Simulation summary

Crystal; Space group; Functional; V/N [Å³/atom]
Au2Ag8InSn; P-1; DFT-r2SCAN; 18
orthorhombic Cd3MgS3Se; Pmm2; DFT-HSE06; 26
monoclinic Sr2Pd2CuGe3; Pm; DFT-PBEsol; 20
monoclinic Ga2Ge2TeS; P2/m; PET-OMat-S+D3(BJ) (machine-learned potential); 25
Eu2Ca4Sn5Pb3; C2; DFT-r2SCAN; 32
Y4Co4InGa; C2; DFT-r2SCAN; 19
monoclinic Ni2AlB2; P2/m; SOGGA; 9
monoclinic ordered Sn0.5Ge0.5O2; C2/m; SevenNet-0+D3(BJ) (machine-learned potential); 13
tetragonal SrVAlS4; P4/nbm; HISS; 24
MgY2Se3; I4/mmm; PET-OMat-S (machine-learned potential); 23
tetragonal Pt2Ni3; I4/mmm; DFT-r2SCAN; 13
monoclinic In4AlGaF12; C2/m; PET-MAD-S 1.6 (machine-learned potential); 14